Simulation summary

NbPd6Zn [P4/mmm, tetragonal]
functional: DFT-PBEsol
density of states within about 0.4 eV of the Fermi level: 0.520 states/eV per atom

LaAuZn2Si [C2, monoclinic]
functional: r2SCAN+SOC
density of states within about 0.4 eV of the Fermi level: 0.345 states/eV per atom